r²SCAN gives a freestanding 1.12 nm (110) film of W in Im-3m (thickness: 5 atomic layers, adsorbate: N (ordered, top side only), coverage: 7 atoms/nm²) a height of N above the film's highest atom of 1.06 Å and a shortest distance from adsorbed N to W of 1.99 Å.